First-principles data

1. ordered Hg0.4Zn0.6Te (space group Cm, no. 8): DFT (PBEsol) bulk modulus B_0 46 GPa
2. Sc5BiSb3Te (space group Cm): MACE-MPA-0 (machine-learned potential) bulk modulus B_0 63 GPa